First-principles data

GW (G₀W₀@PBE) predicts that RbSnBr3 (No. 221) (-1% biaxial strain in the (111) plane) has a computed energy gap of 1.19 eV.
LDA gives Er2CuAl3 (No. 166) (+0.8% uniaxial strain along [0001]) a mean strain normal to the load axis of -0.217 %.
SevenNet-0 (machine-learned potential) gives ZrCo4Al8 (I4/mmm) an enthalpy of formation of -0.57 eV per atom.
PBE predicts that HgBe3S4 (No. 156) has an electron effective mass m* of 0.35 m_e.
PBEsol gives In2GaP3 (No. 44) a cell length a of 4.043 angstrom, a unit cell dimension b of 12.15 angstrom, a lattice parameter c of 5.744 angstrom, a D_calc of 4.618 g cm⁻³, a ⟨d_NN⟩ of 2.420 angstrom and a minimum first-shell distance around P of 2.355 angstrom.
PBEsol predicts that YLuO3 (No. 167) has a computed energy gap of 2.96 eV.
PBE predicts that Co4NbZrSi4 (No. 12) (remark: doubtful: it includes the strain energy of another functional's geometry) has an enthalpy of formation of -0.66 eV per atom.
PBE predicts that CdZn2S3 (No. 146) (-1% biaxial strain in the (0001) plane) has a strain perpendicular to the (0001) plane of 0.684 %.
PBE predicts that CoNiCuAl (No. 119) has a near-Fermi-level density of states (DOS, window half-width ≈ 0.2 eV) of 1.197 states/eV per atom, a mean magnitude of the group velocity on the Fermi surface of 1.849 10⁵ m/s, a spin polarization around the Fermi energy of -63.89 % and a largest local spin magnetic moment μ_spin of 0.726 μB.
PET-OMat-S (machine-learned potential) predicts that Rh3Te8 (No. 148) (-1.5% uniaxial strain along [1-100]) has an E_strain of 1.283 meV atom⁻¹ and a uniaxial stress (tension positive) of -1.121 GPa.
LDA predicts that W2Mo2SSe7 (Pm) has an enthalpy of formation of -0.72 eV per atom.
r2SCAN predicts that fcc Cu has a near-Fermi-level density of states (DOS, window half-width ≈ 0.2 eV) of 0.284 states/eV per atom, a mean magnitude of the group velocity on the Fermi surface of 11.50 10⁵ m/s, a G_VRH of 56.20 GPa, a Young's modulus E in the Hill approximation of 151.2 GPa, a single-crystal elastic constant C11 of 199.5 GPa and a single-crystal elastic constant C12 of 143.8 GPa. In experiments on it, the shear modulus is 45.5 GPa (polycrystal, 293 K), the Young's modulus is 125 GPa (fcc), the C11 is 168.3 GPa (single crystal, 298 K) and the C12 is 122.1 GPa (single crystal, 298 K).